an As vacancy near the interface of pseudomorphic Al0.25Ga0.75As on GaAs(001), 0.7 Å into the GaAs from interface 1, at a site bonded to 4 Ga by r2SCAN (remark: one site in one model; a metastable level in HSE06; the defect moves or rebonds away from this site; not converged with the cell's size; the same calculation in HSE06 missed its lab check) => ε(-1/-2) − E_VBM, GaAs 0.77 eV, ε(-2/-3) − E_VBM, GaAs 0.51 eV
H_i near HfO2/Ga-terminated GaAs(001), 2.5 Å into the GaAs from interface 2, the lower cation-terminated (001) face of GaAs against HfO2, bonded to 1 As at charge +1, bonded to 1 Ga at charge -1 by r2SCAN (remark: one site in one model; the same calculation in HSE06 missed its lab check) => ε(+1/-1) − E_VBM, GaAs 0.49 eV